First-principles data

Within B2GP-PLYP-D3(BJ)//ωB97X-D3(BJ), the gas-phase ion-pair formation e⁻ + HfCl4(OMe2) → HfCl3(OMe2)⁺ + Cl⁻ + e⁻ (remark: not checked against measurements) is found to have a thermochemical threshold energy at 0 K of 7.15 eV.

Within DD-PBE0 on HSE06 geometries, a vacancy of Al in α-Al2O3 in R-3c (charge +1, spin 1, about C1 symmetry, nucleus: Al with 6 O at 1.84 to 2.01 Å, 1.87 Å from the atom with the most spin, mean of 2 alike) (remark: the state is in doubt; the isotropic part lacks core polarization) is found to have an isotropic ²⁷Al hyperfine coupling a of -10.1 MHz and an axial ²⁷Al hyperfine coupling b (A∥ = a + 2b) of 0.68 MHz.

Within harmonic transition-state theory on rev-vdW-DF2, the reaction CHCHCHCCHO* + O* → CCHCHCCHO* + OH* on the Ir(111) surface (remark: this method missed its lab check on barriers) is found to have a log10 of the forward rate constant in s⁻¹ (200 °C, per site at unit coverages) of -0.9, a log10 of the forward rate constant in s⁻¹ (300 °C, per site at unit coverages) of 1.6, a log10 of the forward rate constant in s⁻¹ (400 °C, per site at unit coverages) of 3.3 and a log10 of the backward rate constant in s⁻¹ (300 °C, per site at unit coverages) of 3.2.

Within r²SCAN+rVV10, the reaction hexyne → C6H9* + H* (by C-H scission; hexyne = 3-hexyne) on clean tungsten (110) surface (in-plane cell area 1.13 nm²) (remark: not checked against measurements) is found to have a reaction energy (from the separated reactants to the adsorbed products, with the surface annealed) of -5.15 eV.

Within transition-state theory on r²SCAN+rVV10, the reaction Si-N + H2O → Si-OH + H-N of one molecule with one Si-N bond in Hf2Si2O5N2 in the amorphous state (at one 1.69 Å bond picked as typical, with the attacked Si bonded to 3 O and 1 N, and the leaving N to 2 Si and 1 Hf at angles of 121° and 139° to the bond) (remark: not checked against measurements; a learned potential made the glass; other bonds change too; may be several orders of magnitude too high; the search is unsure in glasses with a metal; the attacked bond doesn't fully break; no tunnelling or back reaction) is found to have a log10 of the rate per bond in s⁻¹ (in equilibrium with the gas at 1 bar, 25 °C) of -28.6.

Within ωB97X-D3(BJ), gaseous SbH2(NEtMe)⁻ (doublet, anion of: (ethylmethylamido)dihydridoantimony) (remark: the ion is at best metastable) is found to have a zero-point energy of 3.271 eV.

Within optB86b-vdW, an R-type WS2 homobilayer switching from AbA BcB to AbA CaC stacking by interlayer sliding (vertical pressure P_z = 1 GPa, site labels in bottom-up order, uppercase anions) (remark: not checked against measurements; sensitive to the choice of valence shells) is found to have an energy of a shear domain wall (Frenkel-Kontorova model) of 1.146 eV/nm, an energy of a tensile domain wall (Frenkel-Kontorova model) of 1.821 eV/nm and a width of a tensile domain wall (Frenkel-Kontorova model) of 5.79 nm.

Within scalar-relativistic LDA, an isolated pair of neutral Se and Ta atoms (lowest electronic state found, classical scattering by the repulsive part of the potential, by centre-of-mass energy) (remark: not checked against measurements) is found to have a momentum-transfer cross section (at 100 eV) of 4.71 Å², a momentum-transfer cross section (at 300 eV) of 3.03 Å², a momentum-transfer cross section (at 1000 eV) of 1.71 Å² and a momentum-transfer cross section (at 3000 eV) of 0.959 Å².

Within B3LYP-D4/C-PCM with no outer waters, aqueous [Zn(C2H7NO)(H2O)4]²⁺ (octahedral, singlet, ligand bound by 1 alcohol OH and 1 amine N, protonated at coordinated alcohol O; ligand, in any protonation state: ethanolamine) is found to have a bond length from Zn to the ligand's amine N of 2.093 Å, a bond length from Zn to the ligand's alcohol OH of 2.189 Å, a shortest bond length from Zn to water of 2.125 Å and a longest bond length from Zn to water of 2.167 Å.

vanadium on Mo's site beside a vacancy of Se in free-standing monolayer 2H-MoSe2 was studied in r²SCAN+rVV10 (remark: a lower bound, as the guest's own compounds aren't counted; not checked against measurements), where its formation energy when neutral (Mo-rich, with V from bcc V) equals 1.76 eV and its formation energy when neutral (Se-rich, with V from bcc V) equals 0.74 eV.

Randomly located aluminum vacancy defects (V_Al) in Mo3Al8 in No. 12 (concentration 8% on the aluminum sublattice, 6.1 per 100 sites overall) was studied in GGA-PBEsol, where its root-mean-square displacement of the atoms from their lattice sites equals 0.17 Å and its largest principal strain against the perfect crystal at equal volume (in any cell, uncertain by up to 2 points) equals 2.1 %.

the decomposition of chemisorbed or physisorbed AlF2 to surface-bound AlF and F on Al/Co-terminated CoAl(110) was studied in optB88-vdW//rev-vdW-DF2 (remark: this method puts whole depositions too far uphill), where its reaction energy (each species adsorbed separately) equals 0.56 eV.

The reaction Hf-O-H* + Ti(OMe)4 → Hf-O-Ti(OMe)3* + MeOH (next cycle's ligand exchange; following O-H* + HfCl4 → O-HfCl3* + HCl and then O-HfCl3* + H2O → O-HfCl2(OH)* + HCl and then O-HfCl2(OH)* + H2O → O-HfCl(OH)2* + HCl and then O-HfCl(OH)2* + H2O → O-Hf(OH)3* + HCl; the grafted Hf is bonded to one O and one OH of the surface) on alpha-cristobalite SiO2 (101) surface, single silanol coverage 4.9 /nm² (in-plane supercell area 1.63 nm²) was studied in transition-state theory on ωB97M-V//r²SCAN+rVV10 (remark: r2SCAN+rVV10 missed its lab check on barriers; the products lie above the transition state), where its log10 of the rate constant of crossing the barrier in s⁻¹ (from the adsorbed state, 100 °C) equals 1.1, its log10 of the rate constant of crossing the barrier in s⁻¹ (from the adsorbed state, 200 °C) equals 3.5, its log10 of the rate constant of crossing the barrier in s⁻¹ (from the adsorbed state, 300 °C) equals 5.1 and its log10 of the rate constant of crossing the barrier in s⁻¹ (from the adsorbed state, 400 °C) equals 6.2.

Within r²SCAN+rVV10, a free-standing slab model of the (011) surface of polar orthorhombic Pmn2_1 HfO2 containing 5 cation layers (indexed on a 3.4 × 5.1 × 3.8 Å cell, 1×2 cell, with 1 × (O²⁻ added on the positive face and O²⁻ taken off on the negative face) per 87 Å² cell) (remark: not checked against measurements; it may have no barrier to the lower form; only metastable; the k-mesh can miss a band edge) is found to have an electron affinity (from the bulk band edge, polarization's positive face) of 3.01 eV and an electron affinity (from the bulk band edge, polarization's negative face) of 3.55 eV.

The reaction P-O + H2O → P-OH + H-O of one molecule with one P-O bond in BPSG (Si28B6P4O75 model, Si:B:P = 14:3:2) (local environment of one typical 1.57 Å bond: 4 O around the attacked P, 1 P and 1 Si around the departing O, with a 127° bond angle at the latter) was studied in r²SCAN+rVV10 (remark: the glass is a bond-switching model), where its calculated gap of the cell at Γ (before the molecule comes) equals 5.61 eV, its calculated gap of the cell at Γ (with the molecule beside it, before it reacts) equals 5.53 eV and its calculated gap of the cell at Γ (in the product) equals 5.72 eV.

the aqueous cleavage of the Si-N bond of Si(OH)3-N(CH3)2 (a cluster model of SiCN) by water (3 further explicit waters, in pure water, associative path) was studied in ωB97M-V/SMD//B3LYP-D4 (remark: this method missed its lab check), where its Gibbs energy of the reactant complex relative to the separated reactants (25 °C) equals 1.2 kJ/mol, its Gibbs energy of the first transition state relative to the separated reactants (Si-O forms and 2 H transfers, 25 °C) equals 49.0 kJ/mol, its Gibbs energy of the intermediate relative to the separated reactants (adduct, 25 °C) equals -19.1 kJ/mol, its Gibbs energy of the second transition state relative to the separated reactants (Si-N breaks and H transfer, 25 °C) equals -2.5 kJ/mol and its Gibbs energy of the product complex relative to the separated reactants (25 °C) equals -54.2 kJ/mol.

Within HSE06 on r²SCAN geometries, an O atom (bonded to 2 In and 2 Zn; 3.02 Å from the defect) at interstitial H (charge -1; as H on metal; nearest metals Zn at 1.6 Å, Ga at 1.8 Å, Ga at 2.7 Å, In at 3.1 Å and Ga at 3.3 Å) in InGaZnO4 in the amorphous state (remark: such values missed their lab check; a learned potential made the glass; usually not the lowest form at this charge; the sign means little, as η is near 1) is found to have a quadrupole coupling C_Q of ¹⁷O of -1.30 MHz.

Within r²SCAN, B trapped at a vacancy of N in TiN in Fm-3m (B next to 6 Ti) is found to have a Bader charge of B of -1.72 e and a Bader volume of B of 12.1 Å³.

the reaction O2CH(g) + e⁻ → HCO⁺(g) + O(g) + 2e⁻ (parent molecule: the neutral radical of the formato ligand) was studied in B2GP-PLYP-D3(BJ)//ωB97X-D3(BJ) (remark: not checked against measurements), where its thermochemical threshold energy at 0 K equals 12.23 eV.

Within ωB97M-V/SMD//B3LYP-D4, HF2⁻-induced Si–Si bond breaking in water at a Si(OH)-Si vertex of the H-passivated Si10 cage mimicking Si(111) (associative pathway, 3 additional explicit waters, etchant concentration 1 mol/L) (remark: this method missed its lab check) is found to have a Gibbs energy barrier at 25 °C (largest rise from the reactants or any minimum reached first) of 73.7 kJ/mol, a log10 of the Eyring rate per bond in s⁻¹ (25 °C, 1 mol/L of etchant) of -0.1 and a log10 of the second-order Eyring rate constant per bond in L mol⁻¹ s⁻¹ (25 °C, dilute limit) of -0.1.

the reaction Ni(Me-amd)2* + H* → Ni(Me-amd)* + HMe-amd* on Ni-terminated δ-Ni2Si(100) (axes b < a < c) (HMe-amd: N,N'-dimethylacetamidine, Me-amd: N,N'-dimethylacetamidinate) was studied in harmonic transition-state theory on r²SCAN+rVV10//rev-vdW-DF2 (remark: the same calculation in rev-vdW-DF2 missed its lab check on barriers; the saddle is only one stage's, and another may be higher; the barrier may be far too high, as the path may not begin at the reactant's lowest pose; DFT didn't follow the whole path), where its log10 of the forward rate constant in s⁻¹ (200 °C, per site at unit coverages) equals 4.0, its log10 of the forward rate constant in s⁻¹ (300 °C, per site at unit coverages) equals 5.6, its log10 of the forward rate constant in s⁻¹ (400 °C, per site at unit coverages) equals 6.8 and its log10 of the backward rate constant in s⁻¹ (300 °C, per site at unit coverages) equals 2.6.

Within B2GP-PLYP-D3(BJ)//ωB97X-D3(BJ), the gas-phase ion-pair formation e⁻ + GeMe3(Me-amd) → GeMe3⁺ + Me-amd⁻ + e⁻ (Me-amd: N,N'-dimethylacetamidinato) (remark: not checked against measurements) is found to have a thermochemical threshold energy at 0 K of 8.03 eV.

the gas-phase reaction Si(NMe2)2(OiPr)2 → Si(NMe2)(OiPr)2 + NMe2 was studied in ωB97M-V//PBE0-D3(BJ) (remark: not checked against measurements), where its bond dissociation enthalpy at 298 K equals 438.7 kJ/mol, its Gibbs energy of reaction at 298 K and 1 bar equals 376 kJ/mol, its Gibbs energy of reaction at 500 K and 1 bar equals 332 kJ/mol and its Gibbs energy of reaction at 700 K and 1 bar equals 288 kJ/mol.

The reaction F(g) → F(surface) on initially clean Mo(100) after adsorption of 20.2 F atoms per nm² (0.79 nm² slab cell) was studied in r²SCAN+rVV10 (remark: this method missed its lab check; a rebuilt layer, which a real surface needn't reach; r2SCAN+rVV10's magnetism here may be an artefact), where its mean reaction energy (from zero up to this coverage) equals -4.82 eV.

Within r²SCAN + T-matrix and Boltzmann transport, a La dopant on a Si site (La(Si)) in 3C-silicon carbide (q = -1, defect density 1×10²⁰ cm⁻³, without phonon-carrier scattering) (remark: this method missed its lab check on dopants that give free carriers; the defect's scattering is probably a little low) is found to have a mean phonon-defect scattering rate (2 THz) of 4.9 ns⁻¹, a mean phonon-defect scattering rate (3 THz) of 630 ns⁻¹, a mean phonon-defect scattering rate (4 THz) of 160 ns⁻¹, a mean phonon-defect scattering rate (6 THz) of 70 ns⁻¹, a mean phonon-defect scattering rate (8 THz) of 110 ns⁻¹ and a mean phonon-defect scattering rate (12 THz) of 83 ns⁻¹.

adsorbed RhCl(CO)2 on the Si-terminated (011) surface of MnP-type RhSi (axis convention b < a < c) was studied in detailed balance with unit sticking on RPBE//rev-vdW-DF2 (remark: the same calculation in rev-vdW-DF2 missed its lab check on binding energies), where its log10 of the desorption rate constant in s⁻¹ (200 °C) equals -2.3, its log10 of the desorption rate constant in s⁻¹ (300 °C) equals 1.3 and its log10 of the desorption rate constant in s⁻¹ (400 °C) equals 3.7.

gallium-doped germanium (Fd-3m) with a substitutional dopant concentration of 6.8×10²⁰ cm⁻³ (1.56 at.%) (periodic dopants in charge state q = 0, undoped lattice parameters from r2SCAN, w/o SOC, CB edge taken as E_c(L)) was studied in LAK on r²SCAN geometries (remark: not checked against measurements), where its shift on doping of the lowest level into which the conduction band edge splits equals 0.038 eV, its spectral weight of the lowest level into which the conduction band edge splits equals 85 %, its shift on doping of the second-lowest level into which the conduction band edge splits equals 0.197 eV and its spectral weight of the second-lowest level into which the conduction band edge splits equals 13 %.

Bis(cyclopentadienyl)ruthenium adsorbed on hydroxylated monoclinic ZrO2(-111), with 4.5 bridging OH per nm² (1.33 nm² cell) was studied in transition-state theory on rev-vdW-DF2//r²SCAN+rVV10 (remark: not checked against measurements), where its Arrhenius activation energy of molecular desorption (250 °C) equals 0.59 eV, its log10 of the rate constant of molecular desorption in s⁻¹ (150 °C) equals 9.6, its log10 of the rate constant of molecular desorption in s⁻¹ (250 °C) equals 10.9, its log10 of the rate constant of molecular desorption in s⁻¹ (350 °C) equals 11.8 and its log10 of the rate constant of molecular desorption in s⁻¹ (450 °C) equals 12.5.

Within r²SCAN with semicore states, an O atom (bonded to 4 In at 2.04 to 2.35 Å) in amorphous phase of In-Ga-Zn-O with 2:1:1 cation stoichiometry (pristine structure from quench run 6) (remark: such values missed their lab check; a learned potential made the glass) is found to have a quadrupole coupling C_Q of ¹⁷O of -2.36 MHz.

Within PBEsol + transition-state theory with r²SCAN vibrations, trimolybdenum silicide in No. 223 (off-stoichiometric, +0.2 at.% Mo) (remark: the same calculation in r2SCAN missed its lab check on diffusion in compounds; a lower path may exist) is found to have a Arrhenius activation energy at 300 °C of the net-transport (not tracer) diffusivity of whole formula units of 5.54 eV, a log10 of the net-transport (not tracer) diffusivity of whole formula units in cm²/s at 100 °C of -77.3, a log10 of the net-transport (not tracer) diffusivity of whole formula units in cm²/s at 300 °C of -51.1 and a log10 of the net-transport (not tracer) diffusivity of whole formula units in cm²/s at 400 °C of -43.9.

Within r²SCAN+rVV10, a Xe atom (no bond to the surface) of reacted XeF2 (split into Xe (with no bond to the surface) and 2 × F (on Ge)) on adsorbate-free Ge(100) with buckled Ge-Ge dimers in a p(2×2) arrangement (at a coverage of 0.78/nm²) (remark: other products may be lower) is found to have a height above the adsorbate-free surface's top heavy atom of 2.3 Å.

Within LDA, Hf-substituted perovskite SrTiO3 (1 Hf on Ti sites per 4 formula units) ((111) film biaxially strained by 0%, P1 structure, pseudo-cubic cell with a ≤ b ≤ c) (remark: the same calculation in PBEsol on the r2SCAN+rVV10 structure missed its lab check; for one orientation of the dopants) is found to have an optical permittivity along a of 5.69, an optical permittivity along b of 5.68 and an optical permittivity along c of 5.57.